First-principles data

With ωB97X-D3(BJ), we obtain for the gas-phase reactant complex of AlH(CH3)2 + CH3CH(CH3)OH -> AlH(CH3CH(CH3)O)(CH3) + CH4 (protolysis) (multiplicity: singlet) a Al-C distance (bond that the reaction breaks) of 1.98 Å, a Al-C Mayer bond order (bond that the reaction breaks) of 1.01, a H-O distance (bond that the reaction breaks) of 0.97 Å, a H-O Mayer bond order (bond that the reaction breaks) of 0.93, a Al-O distance (bond that the reaction forms) of 2.01 Å and a Al-O Mayer bond order (bond that the reaction forms) of 0.42.
Calculations on an intermediate of the gas-phase ligand exchange NbH3Cp2 + AlH3 → NbH4Cp + AlH2Cp (singlet state, old and new bonds both present) with ωB97X-D3(BJ) yield a Al-C distance (bond that the reaction forms) of 2.25 Å and a Al-C Mayer bond order (bond that the reaction forms) of 1.76.
Calculations on the transition state of the gas-phase ligand exchange TiCpCl3 + AlH3 → TiHCl3 + AlH2Cp (elementary reaction 1 of 2 in the spin-singlet route) with ωB97X-D3(BJ) yield a Al-C distance (bond that the reaction forms) of 2.75 Å and a Al-C Mayer bond order (bond that the reaction forms) of 0.10.
Calculations on an intermediate of the gas-phase ligand exchange MgCp2 + Al(CH3)3 → Mg(CH3)Cp + Al(CH3)2Cp (singlet state, old and new bonds both present) with ωB97X-D3(BJ) yield a Al-C distance (bond that the reaction forms) of 2.13 Å and a Al-C Mayer bond order (bond that the reaction forms) of 0.86.